Q: What does r²SCAN+rVV10 give for GaSn2O3(BO3) (space group #14)?
A: The mass per unit volume is 5.76 g/cm3 and the cohesive energy is 5.33 eV atom⁻¹.

Q: What does r2SCAN meta-GGA give for NiB8 (space group #2)?
A: The mass per unit volume is 3.62 g/cm3, the cohesive energy is 5.99 eV atom⁻¹ and the density of states at the Fermi level is 0.116 per eV per atom.

Q: What does r2SCAN meta-GGA give for Na3Li2Fe3Zr2Ti2O15 (space group #143)?
A: The mass per unit volume is 4.19 g/cm3, the formation energy ΔE_cp relative to the most competing phases is 85 meV atom⁻¹ and the cohesive energy is 5.66 eV atom⁻¹.

Task: estimate the r²SCAN+rVV10 result for Cu2CdMn3O8 (space group #212).
Answer: mass per unit volume 6.04 g/cm3, formation energy ΔE_cp relative to the most competing phases 25 meV atom⁻¹ and cohesive energy 4.70 eV atom⁻¹

Q: What does r2SCAN meta-GGA give for La3AgO5 (space group #11)?
A: The mass per unit volume is 6.45 g/cm3 and the cohesive energy is 6.28 eV atom⁻¹.

Q: What does r2SCAN meta-GGA give for BiVO4 (space group #215)?
A: The mass per unit volume is 5.24 g/cm3, the formation energy ΔE_cp relative to the most competing phases is 115 meV atom⁻¹ and the cohesive energy is 5.05 eV atom⁻¹.
Experiment gives BiVO4 (pucherite, Pbcn) a density of 6.63 g/cm³ (calculated from unit cell, X-ray).

Task: estimate the r2SCAN meta-GGA result for Fe6Zn (space group #129).
Answer: mass per unit volume 7.89 g/cm3, formation energy ΔE_cp relative to the most competing phases 18 meV atom⁻¹, cohesive energy 4.20 eV atom⁻¹ and density of states at the Fermi level 0.68 per eV per atom

Task: estimate the r2SCAN meta-GGA result for La2MnIrN4 (space group #15).
Answer: mass per unit volume 8.36 g/cm3, formation energy ΔE_cp relative to the most competing phases 35 meV atom⁻¹, cohesive energy 5.65 eV atom⁻¹ and density of states at the Fermi level 0.16 per eV per atom

Q: What does DFT (PBEsol) give for K2Cu4Fe2S5 (space group I4/mmm)?
A: The mass per unit volume is 4.67 g/cm3, the formation energy ΔE_cp relative to the most competing phases is 26 meV atom⁻¹ and the density of states at the Fermi level is 0.28 per eV per atom.

Q: What does r2SCAN meta-GGA give for W3Mn2C (space group #213)?
A: The mass per unit volume is 14.04 g/cm3, the formation energy ΔE_cp relative to the most competing phases is 82 meV atom⁻¹, the cohesive energy is 6.31 eV atom⁻¹ and the density of states at the Fermi level is 0.57 per eV per atom.

Task: estimate the r²SCAN+rVV10 result for Ca2SnS4 (space group #8).
Answer: mass per unit volume 3.24 g/cm3, formation energy ΔE_cp relative to the most competing phases 215 meV atom⁻¹ and cohesive energy 4.31 eV atom⁻¹
Experimentally, Ca2SnS4 (orthorhombic, Pnma) has a density of 2.9256 g/cm³ (calculated from X-ray cell).

Q: What does r2SCAN meta-GGA give for GaSi3 (space group P-3m1)?
A: The mass per unit volume is 3.13 g/cm3, the formation energy ΔE_cp relative to the most competing phases is 53 meV atom⁻¹, the cohesive energy is 4.16 eV atom⁻¹ and the density of states at the Fermi level is 0.10 per eV per atom.

Task: estimate the r²SCAN+rVV10 result for NdPd3H4 (space group #225).
Answer: mass per unit volume 8.68 g/cm3, formation energy ΔE_cp relative to the most competing phases 55 meV atom⁻¹ and density of states at the Fermi level 0.34 per eV per atom

Task: estimate the r2SCAN meta-GGA result for GdBeC2 (space group #135).
Answer: mass per unit volume 7.13 g/cm3, formation energy ΔE_cp relative to the most competing phases 153 meV atom⁻¹, cohesive energy 5.94 eV atom⁻¹ and density of states at the Fermi level 0.23 per eV per atom

Q: What does r2SCAN meta-GGA give for Mg2SnF6 (space group P-31m)?
A: The mass per unit volume is 3.83 g/cm3, the formation energy ΔE_cp relative to the most competing phases is 64 meV atom⁻¹ and the cohesive energy is 4.62 eV atom⁻¹.

Q: What does r2SCAN meta-GGA give for InNb3O6 (space group #62)?
A: The mass per unit volume is 6.86 g/cm3, the formation energy ΔE_cp relative to the most competing phases is 42 meV atom⁻¹ and the cohesive energy is 6.35 eV atom⁻¹.

Task: estimate the r2SCAN meta-GGA result for BiO2 (space group #15).
Answer: mass per unit volume 9.31 g/cm3, formation energy ΔE_cp relative to the most competing phases 1 meV atom⁻¹ and cohesive energy 3.72 eV atom⁻¹

Q: What does r²SCAN+D4 give for 1T-TiSe2 (space group P-3m1)?
A: The mass per unit volume is 5.10 g/cm3, the formation energy ΔE_cp relative to the most competing phases is -42 meV atom⁻¹ and the density of states at the Fermi level is 0.16 per eV per atom.
As measured, TiSe2 (P-3m1) has a density of 5.26 g/cm³ (hexagonal).

Task: estimate the r2SCAN meta-GGA result for Ba2HfNbTe6 (space group #2).
Answer: mass per unit volume 6.24 g/cm3 and cohesive energy 4.30 eV atom⁻¹

Task: estimate the DFT (PBEsol) result for Sr3NiPd8 (space group #160).
Answer: mass per unit volume 8.78 g/cm3, formation energy ΔE_cp relative to the most competing phases 42 meV atom⁻¹ and density of states at the Fermi level 0.69 per eV per atom

Task: estimate the r2SCAN meta-GGA result for PaMn2Ge2 (space group #139).
Answer: mass per unit volume 9.06 g/cm3, formation energy ΔE_cp relative to the most competing phases -70 meV atom⁻¹, cohesive energy 4.55 eV atom⁻¹ and density of states at the Fermi level 0.54 per eV per atom

Task: estimate the r2SCAN meta-GGA result for Gd2IrO5 (space group #84).
Answer: mass per unit volume 8.73 g/cm3, formation energy ΔE_cp relative to the most competing phases 87 meV atom⁻¹, cohesive energy 6.29 eV atom⁻¹ and density of states at the Fermi level 0.07 per eV per atom

Q: What does r²SCAN+rVV10 give for Bi4Te5 (space group #164)?
A: The mass per unit volume is 7.76 g/cm3, the formation energy ΔE_cp relative to the most competing phases is 0 meV atom⁻¹, the cohesive energy is 2.77 eV atom⁻¹ and the density of states at the Fermi level is 0.02 per eV per atom.

Task: estimate the r2SCAN meta-GGA result for SrGa2Sn3 (space group #26).
Answer: mass per unit volume 5.83 g/cm3, formation energy ΔE_cp relative to the most competing phases -18 meV atom⁻¹ and cohesive energy 3.24 eV atom⁻¹

Task: estimate the r²SCAN+rVV10 result for FeSc2TaS6 (space group #119).
Answer: mass per unit volume 4.26 g/cm3, formation energy ΔE_cp relative to the most competing phases 71 meV atom⁻¹, cohesive energy 5.54 eV atom⁻¹ and density of states at the Fermi level 0.32 per eV per atom

Task: estimate the r²SCAN+rVV10 result for RuSnSi2As5 (space group #2).
Answer: mass per unit volume 5.58 g/cm3, formation energy ΔE_cp relative to the most competing phases 143 meV atom⁻¹, cohesive energy 3.99 eV atom⁻¹ and density of states at the Fermi level 0.13 per eV per atom

Q: What does r2SCAN meta-GGA give for MnRhZnSn (space group I-4m2)?
A: The mass per unit volume is 9.05 g/cm3, the cohesive energy is 3.62 eV atom⁻¹ and the density of states at the Fermi level is 0.284 per eV per atom.

Q: What does DFT (PBEsol) give for Zr3Ti2Fe2Pd4Sn5 (space group #137)?
A: The mass per unit volume is 8.29 g/cm3, the formation energy ΔE_cp relative to the most competing phases is 43 meV atom⁻¹ and the density of states at the Fermi level is 0.21 per eV per atom.

Q: What does r2SCAN meta-GGA give for Ba4Nb4O11 (space group #123)?
A: The mass per unit volume is 6.61 g/cm3, the formation energy ΔE_cp relative to the most competing phases is 83 meV atom⁻¹, the cohesive energy is 6.36 eV atom⁻¹ and the density of states at the Fermi level is 0.22 per eV per atom.

Q: What does r²SCAN+rVV10 give for RuSe2 (space group #11) (spin polarisation off)?
A: The mass per unit volume is 7.11 g/cm3 and the cohesive energy is 4.44 eV atom⁻¹.
When RuSe2 (Pa-3) is measured, the cohesive energy is 4.59 eV per atom (heats of formation). When RuSe2 (pyrite, Pa-3) is measured, the density is 8.25 g/cm³.

Task: estimate the r²SCAN+rVV10 result for SnAs2Te4 (space group #166).
Answer: mass per unit volume 6.35 g/cm3, formation energy ΔE_cp relative to the most competing phases 30 meV atom⁻¹ and cohesive energy 2.86 eV atom⁻¹

Q: What does r²SCAN+U give for spinel CoO2?
A: The mass per unit volume is 4.91 g/cm3.